Calculated properties

| Formula | Space group | measured | Functional | Result |
|---|---|---|---|---|
| Ruddlesden-Popper strontium orthotitanate | I4/mmm | density 4.7 g/cm³ | r²SCAN | theoretical density 5.01 g/cm^3; energy relative to the most stable decomposition products -11 meV per atom; cohesive energy 6.15 eV per atom |
| Y6MnTe2 | P-62m | - | r²SCAN | theoretical density 5.58 g/cm^3; energy relative to the most stable decomposition products 7 meV per atom; cohesive energy 4.32 eV per atom; electronic density of states at the Fermi level N(EF) 0.55 per eV per atom |
| Gd5Ru2O12 | C2/m | - | r²SCAN | theoretical density 7.59 g/cm^3; energy relative to the most stable decomposition products -27 meV per atom; cohesive energy 6.44 eV per atom |
| Ta5Si3N | P6_3/mcm | - | r²SCAN | theoretical density 12.93 g/cm^3; energy relative to the most stable decomposition products 57 meV per atom; cohesive energy 7.26 eV per atom; electronic density of states at the Fermi level N(EF) 0.33 per eV per atom |
| Ca3Ac2Ge4 | P2_1/c | - | r²SCAN | theoretical density 5.69 g/cm^3; energy relative to the most stable decomposition products -72 meV per atom; cohesive energy 4.07 eV per atom |
| ScRuP | Pnma | - | r²SCAN | theoretical density 6.52 g/cm^3; energy relative to the most stable decomposition products 57 meV per atom; cohesive energy 5.80 eV per atom; electronic density of states at the Fermi level N(EF) 0.33 per eV per atom |
| TaMnP | Pnma | - | r²SCAN | theoretical density 11.16 g/cm^3; energy relative to the most stable decomposition products -57 meV per atom; cohesive energy 5.64 eV per atom; electronic density of states at the Fermi level N(EF) 0.49 per eV per atom |
| Sc2SiSe | R-3m | - | r²SCAN | theoretical density 3.96 g/cm^3; energy relative to the most stable decomposition products 57 meV per atom; cohesive energy 5.13 eV per atom; electronic density of states at the Fermi level N(EF) 0.17 per eV per atom |
| Nb2MoO6 | P2/c | - | r2SCAN+U | theoretical density 5.84 g/cm^3; energy relative to the most stable decomposition products 72 meV per atom |
| TlSn4Se8 | R-3m | - | r2SCAN+rVV10 | theoretical density 5.51 g/cm^3; energy relative to the most stable decomposition products 33 meV per atom; cohesive energy 3.33 eV per atom; electronic density of states at the Fermi level N(EF) 0.24 per eV per atom |
| GeSiTe3 | P-31m | - | rev-vdW-DF2 | theoretical density 5.56 g/cm^3; energy relative to the most stable decomposition products -2 meV per atom; electronic density of states at the Fermi level N(EF) 0.50 per eV per atom |
| Y11Ge10 | I4/mmm | - | r²SCAN | theoretical density 5.76 g/cm^3; energy relative to the most stable decomposition products 24 meV per atom; cohesive energy 4.97 eV per atom; electronic density of states at the Fermi level N(EF) 0.38 per eV per atom |
| Y2CTe | R-3m | - | r²SCAN | theoretical density 5.88 g/cm^3; energy relative to the most stable decomposition products 6 meV per atom; cohesive energy 5.62 eV per atom; electronic density of states at the Fermi level N(EF) 0.08 per eV per atom |
| Hf2MoGe2 | P4/mbm | - | r²SCAN | theoretical density 11.45 g/cm^3; energy relative to the most stable decomposition products -2 meV per atom; cohesive energy 5.89 eV per atom; electronic density of states at the Fermi level N(EF) 0.27 per eV per atom |
| CoNiCuGe2 | P3m1 | - | r²SCAN | theoretical density 8.31 g/cm^3; energy relative to the most stable decomposition products 194 meV per atom; cohesive energy 4.16 eV per atom; electronic density of states at the Fermi level N(EF) 0.46 per eV per atom |
| PrGa4 | Imma | - | r²SCAN | theoretical density 6.97 g/cm^3; energy relative to the most stable decomposition products 58 meV per atom; electronic density of states at the Fermi level N(EF) 0.34 per eV per atom |
| Ga2MoO6 | P4_2/mnm | - | r2SCAN+rVV10 | theoretical density 5.97 g/cm^3; energy relative to the most stable decomposition products 53 meV per atom; cohesive energy 5.31 eV per atom |
| Zn3Al2Se6 | C2 | - | r2SCAN+rVV10 | theoretical density 4.69 g/cm^3; energy relative to the most stable decomposition products 15 meV per atom; cohesive energy 3.51 eV per atom |
| Sm2O2Se | P-3m1 | - | HSE06+D3 | theoretical density 7.62 g/cm^3; energy relative to the most stable decomposition products -122 meV per atom |
| NiAs2O4 | P4_2/mbc | - | r²SCAN | theoretical density 4.74 g/cm^3; energy relative to the most stable decomposition products -35 meV per atom; cohesive energy 4.38 eV per atom |
| Pd2Si (palladium silicide) | I4/mmm | Pd2Si (P-62m): density 9.59 g/cm³ | r²SCAN | theoretical density 8.71 g/cm^3; energy relative to the most stable decomposition products 61 meV per atom; cohesive energy 4.91 eV per atom; electronic density of states at the Fermi level N(EF) 0.36 per eV per atom |
| Hf3Rh | I-42m | - | r²SCAN | theoretical density 13.28 g/cm^3; energy relative to the most stable decomposition products 37 meV per atom; cohesive energy 6.58 eV per atom; electronic density of states at the Fermi level N(EF) 1.10 per eV per atom |
| CaSn2P2 | P6_3/mmc | - | r2SCAN+rVV10 | theoretical density 3.93 g/cm^3; energy relative to the most stable decomposition products 57 meV per atom; cohesive energy 3.79 eV per atom |
| CaV2O6 (calcium metavanadate) | C2/m | - | r²SCAN | theoretical density 3.57 g/cm^3; energy relative to the most stable decomposition products 7 meV per atom; cohesive energy 5.97 eV per atom |